Simulation summary

According to PBE0, TiSiC$_2$ (P3m1, No. 156) has a calculated smallest direct gap of 2.582 eV.

According to r²SCAN+D3(BJ), NbPtTe$_4$ (P2/m, No. 10) (at 3 GPa) has a density of states within about 0.2 eV of the Fermi level of 0.606 states/eV per atom.